Computed values

Tl2AgF7 (No. 65) by r2SCAN + spin-orbit coupling => r2SCAN gap with the coupling 1.23 eV